Computed values

monoclinic PbGeTeSe (space group Cm, no. 8) by r2SCAN+rVV10 => total magnetic moment per atom 0.00 μ_B/atom
tetragonal germanium dioxide (space group I4/m, no. 87), non-spin-polarized by r2SCAN+U => D_calc 5.10 g cm⁻³; vs observed: GeO2 (amorphous): density = 3.604 g/cm³
tetragonal MgSc2TiN4 (space group P4/mmm, no. 123) by r2SCAN => D_calc 4.26 g cm⁻³, formation energy ΔEcp relative to the most competing phases 96 meV/atom, atomization energy per atom 5.98 eV/atom, electronic density of states at the Fermi level N(EF) 0.21 per eV per atom
LiNi4O5 (space group C2/m) by r2SCAN+U => D_calc 6.02 g cm⁻³, formation energy ΔEcp relative to the most competing phases 24 meV/atom, electronic density of states at the Fermi level N(EF) 0.34 per eV per atom